DFT results

When a substitutional La impurity at the Ba site (LaBa) in rhombohedral barium titanate is calculated with HSE06 (remark: not converged with the cell's size; this method missed its lab check on levels), the zero-phonon line for hole capture in charge state 0 is 3.67 eV, the lattice relaxation energy for hole capture by the 0 charge state is 1.09 eV, the mean phonon energy Eph for capture of a hole by the 0 charge state is 74 meV, the Huang–Rhys factor (lower bound) for hole capture in the 0 charge state is 14.9, the classical barrier for nonradiative hole capture in charge state 0 is 1.52 eV and the free-to-bound emission peak (radiative hole capture, initial q = 0) is 2.58 eV.

We ran r2SCAN+rVV10 with HSE06 band edges on a substitutional Ni impurity at the Al site (NiAl) in ordered Ga0.5Al0.5Sb [P-4m2] (ordered alloy) (remark: this method missed its lab check on levels) and found that its ZPL energy for electron capture by the 0 charge state is 0.66 eV.